Calculated properties

Compound  Space group  Case  Method  Remark  Electron affinity [eV]  observed
monoclinic LaBO3(010)  -  slab thickness = 7.7 Å  HSE06+D3(BJ)  -  2.01  -
wurtzite CdSe(10-10)  P63mc  slab thickness = 3.8 Å  HSE06@PBE  -  3.75  CdSe (P63mc): electron affinity = 4.95 eV (approximate value)
ordered AlP0.25As0.5Sb0.25(010)  Cm  slab thickness = 8.1 Å  HSE06  -  4.06  -
ScGaS3  P3m1  sheet, 1 monolayer  PBE+D3(BJ)  doubtful  5.95  -
α-LiAlO2(11-20)  R-3m  slab thickness = 8.5 Å  revPBE  -  2.07  -
ordered PbTe0.25S0.25Se0.5(100)  I4/mmm  slab thickness = 9.2 Å  GGA-PBEsol  -  3.87  -
RbInTe2  -  (101) film, film thickness ~8 Å  rVV10  -  3.37  -
quartz (SiO2)  P3121  (0001)-oriented surface, slab thickness = 7.3 Å  HSE06@PBE  -  4.34  SiO2 (phase not stated): electron affinity = 0.9 eV
ordered Hg0.5Zn0.5Te(11-20)  R3m  slab thickness = 9.1 Å  GGA-PBE  -  4.12  -
Pb4SSe3  P4/mmm  (110) surface, 12.1 Å film  GGA-PBEsol  doubtful: the k-points may have missed a band edge, or a crossing of bands  3.48  -
Sc2S3  C2/m  (010) surface, 5.5 Å film  GGA-PBEsol  -  3.88  -
α-quartz GeO2(0001)  -  slab thickness = 7.6 Å  GGA-PBEsol  -  5.56  -
GeSnSTe  Amm2  sheet, 1 layer  HSE06  doubtful  3.63  -
γ-TaNO(100)  -  slab thickness = 6.2 Å  MS2  -  4.94  -
LaYO3(11-20)  P3m1  slab thickness = 5.7 Å  HSE06@PBE  -  1.17  -
ordered GeSb2Se0.5Te3.5  Cm  sheet, 1 monolayer  HSE06  doubtful  4.01  -
ordered Sn0.5Ge0.5(010)  Imm2  7.2-Å-thick slab passivated with hydrogen  GGA-PBE  -  4.46  -
ordered SrZr0.5Ti0.5O3(100)  I4/m  slab thickness = 8.4 Å  GGA-PBEsol  -  3.11  -
ordered InTe0.5Se0.5  R3m  sheet, number of layers: 2  PW91  doubtful  4.34  -
InGaAl2P4  P3m1  (11-20) surface, 7.8 Å film  GGA-PBEsol  -  3.85  -
ordered In0.4Al0.6As(11-20)  R3m  slab thickness = 4.1 Å  LDA  -  3.79  -
Ba2CdAs2(100)  Cmc21  slab thickness = 6.8 Å  r²SCAN  -  2.50  -
ordered ZnS0.8Te0.2(100)  I-4m2  slab thickness = 7.8 Å  HSEsol  doubtful: the cells may differ in a second way, such as a distortion that only some of them made, so their differences needn't come from the stated change  3.25  -
LaBiS3  P3m1  (11-20) surface, 6.9 Å film  LAK  -  3.01  -